Task: estimate the DFT (PBEsol) result for H6 Na2 Pt1 (#225) (+3% (001) biaxial strain).
Answer: calculated band gap 3.3 eV

Q: What does HSE06@PBE give for a sheet of SnCdO2?
A: The calculated band gap is 2.6 eV.

Q: What does rSCAN give for wurtzite aluminium antimonide (+1% (10-10) biaxial strain)?
A: The calculated band gap is 1.3 eV.
When unstrained AlSb (phase not stated) is measured, the band gap is 1.6 eV (indirect, conduction minimum near X).

Task: estimate the HSE06+D3(BJ) result for ordered Sc0.5In0.5N (#166) (+1.5% uniaxial deformation along [1-100]).
Answer: calculated band gap 3.0 eV

Task: estimate the DFT (PBEsol) result for NaLiTe2 (P63/mmc) (+0.75% biaxial strain in the (0001) plane).
Answer: calculated band gap 0.0 eV

Q: What does PBE0 give for ordered Rb0.5Li0.5H (#123)?
A: The calculated band gap is 3.5 eV.

Task: estimate the SCAN result for rock-salt NaF (Fm-3m).
Answer: calculated band gap 7.4 eV
In the lab, it shows a band gap of 12.0 eV (rock-salt, approximate).

Task: estimate the SCAN result for Cu1 H2 K1 Te2 (#6) (lattice parameters set to KNaH2Te2 values).
Answer: calculated band gap 1.3 eV

Task: estimate the HSE06@PBE result for zirconium(IV) oxide (#137) ([100] axis strained by +1.6%, remaining dimensions unchanged).
Answer: calculated band gap 6.0 eV
In experiments on unstrained ZrO2 (tetragonal, P42/nmc), the band gap is 5.78 eV (direct).

Q: What does rev-vdW-DF2 give for Hf1 Mo1 Se1 Te3 (#156) (-1% (0001) biaxial strain)?
A: The calculated band gap is 0.0 eV.

Task: estimate the DFT (PBEsol) result for ordered Sn0.5Si0.5O2 (#65) (+3% (001) biaxial strain).
Answer: calculated band gap 1.6 eV

Q: What does r2SCAN+D3(BJ) give for lanthanum copper oxyselenide (#129) (-2.4% (001) biaxial strain)?
A: The calculated band gap is 1.9 eV.
Experimentally, unstrained LaCuOSe (ZrCuSiAs type, P4/nmm) has a band gap of 2.8 eV.